[PET-OMat-S (machine-learned potential)] tetragonal NaMgSb in #129: isotropic shear modulus μ (Hill approximation) = 14.19 GPa, Young's modulus (Voigt–Reuss–Hill average) = 36.13 GPa, elastic stiffness constant C11 = 57.15 GPa, elastic stiffness constant C12 = 8.09 GPa, elastic stiffness constant C13 = 15.33 GPa, elastic stiffness constant C33 = 47.29 GPa